Calculated properties

Compound  System  Functional  avg. bond length (stretching bonds) [angstrom]
α-cristobalite SiO2(101) surface with 4.9 single silanol groups per nm²  band of the O-H stretch of weakly hydrogen-bonded OH bonded to Si (4 modes per cell), slab model with a cell area of 1.6 nm²  DFT-PBEsol  0.985
Si(001)-2x1 with a chemisorbed H layer  band of the Ge-H stretch of GeH2 bonded to two Si (the higher in wavenumber of 2 such; one mode per cell) at the reacting site before the step H* + H* → H2(g) (with both atoms from the first of two neighbouring top atoms that aren't dimerised (SiH-H and GeH-H); each site atom also has an outer H), slab model with a cell area of 2.4 nm²  rev-vdW-DF2  1.544